Task: estimate the r2SCAN meta-GGA result for the (111) surface plane of Zr₃NbO (space group Pm-3m).
Answer: surface energy 1.94 J m⁻²

Task: estimate the r2SCAN meta-GGA result for the (01-15) surface plane of Al₃Ti₈N₇ (space group R-3m).
Answer: surface energy 2.15 J m⁻²

Q: What does r2SCAN+rVV10 give for the (10-1) surface plane of MgV₂O₄(OH)₄ (space group C2)?
A: The surface energy is 0.54 J m⁻².

Task: estimate the r2SCAN meta-GGA result for the (101) surface of CuMg2InS4 (space group I-42m).
Answer: surface energy 0.67 J m⁻²

Q: What does r2SCAN+U+rVV10 give for the (10-11) surface of Mn3AlI7 (space group R-3)?
A: The surface energy is 0.22 J m⁻².

Task: estimate the r2SCAN meta-GGA result for the (100) surface of Co7Al3 (space group C2/m).
Answer: surface energy 2.42 J m⁻²

Q: What does r2SCAN+rVV10 give for the (010) surface plane of BiGaS₃ (space group Ama2)?
A: The surface energy is 0.11 J m⁻².

Q: What does r2SCAN meta-GGA give for the (211) surface plane of NiGeTe (space group P2₁3) (no spin)?
A: The surface energy is 0.67 J m⁻².

Task: estimate the r2SCAN meta-GGA result for the (110) surface plane of Mg₁₅AlSi₁₅BAs₂₄P₈ (space group P1) (remark: may be polar).
Answer: surface energy 0.76 J m⁻²

Q: What does r2SCAN meta-GGA give for the (010) surface plane of Ag₁₆PbMg₇Ge₈Se₃₂ (space group P1)?
A: The surface energy is 0.37 J m⁻².

Q: What does r2SCAN meta-GGA give for the (0001) surface plane of divanadium carbide (V₂C) (space group P-3m1)?
A: The surface energy is 2.96 J m⁻².

Q: What does r2SCAN+D4 give for the (100) surface of Ge29Se27 (space group Cm)?
A: The surface energy is 0.15 J m⁻².